{"compound": "Mg2Zn3Al", "space_group": "R-3m", "system": "+0.8% biaxial strain in the (0001) plane", "method": "r2SCAN", "lattice parameter along the a axis [angstrom]": 5.250, "unit cell dimension c [angstrom]": 12.69, "crystallographic density Dx [g/cm³]": 4.469, "average nearest-neighbor distance ⟨dNN⟩ [angstrom]": 2.748, "shortest Zn–neighbor distance in the first coordination shell [angstrom]": 2.602, "longest Zn–neighbour distance in the first coordination sphere [angstrom]": 2.625}
{"compound": "monoclinic Ag₃NbS₂TeSe", "space_group": "Cm, #8", "system": "biaxially strained by -1% in the (001) plane", "method": "r2SCAN", "lattice parameter along the a axis [angstrom]": 8.329, "length of lattice vector b [angstrom]": 8.947, "unit cell dimension c [angstrom]": 6.194, "crystallographic density Dx [g/cm³]": 4.951, "average nearest-neighbor distance ⟨dNN⟩ [angstrom]": 2.469, "shortest Te–neighbor distance in the first coordination shell [angstrom]": 2.735}